DFT results

formula, space group, case, method, result
4H-silicon carbide, "P63mc, no. 186", "interstitial nitrogen atom (N_i), 4H polytype, neutral, 1 unpaired electron", r²SCAN, on-site force constant of N along the softest direction 5.3 eV/Å²; intermediate principal on-site spring constant k_mid of nitrogen 45.5 eV/Å²; maximum principal value of the onsite force-constant tensor Φii of the nitrogen atom 51.7 eV/Å²
zinc blende aluminum arsenide, -, "nitrogen at the arsenic position (N_As), uncharged", r²SCAN, N self-force constant (same in all directions) 11.3 eV/Å²